2H-MoSe2, Y_Mo / DD-RSH-CAM / r_min(Y–Se), charge state q = 0: 2.70 Å / Y displacement from the ideal lattice site, charge state 0: 0.00 Å / r_min(Y–Se), charge state q = -1: 2.70 Å / Y displacement from the ideal lattice site, charge state -1: 0.01 Å / r_min(Y–Se), charge state q = -2: 2.69 Å / Y displacement from the ideal lattice site, charge state -2: 0.03 Å